Simulation summary

crystal, symmetry, system, method, result
Hf4CuP, P4/mcc, "(101) facet, 8.1 Å film", optB86b-vdW, density of states within about 0.2 eV of the Fermi energy 0.945 states/eV per atom
MgCuAgTiS4, I-4, -, HLE17, conduction-band effective mass 1.31 m0